CaY2O2 (space group I4/mmm, no. 139) by r2SCAN → ΔE_f -2.53 eV/atom
ordered Ga0.875Al0.125Sb (space group R3m, no. 160) by r²SCAN+SOC → calculated largest energy gap near the Fermi level 0.275 eV, calculated gap between the highest occupied and lowest unoccupied levels 0.275 eV
Pt5Ge2 (space group C2/c, no. 15), (110) face, 9.9 Å film by r2SCAN → D(E) averaged from about 0.2 eV below to about 0.2 eV above E_F 0.527 states/eV per atom
PtFeO2 (space group R-3m, no. 166), (11-20) face, 8.3 Å film by PBEsol+DMFT → largest local d moment surviving at long times in the paramagnet 4.715 μ_B, maximum short-time (τ = 0) d-shell moment 4.743 μ_B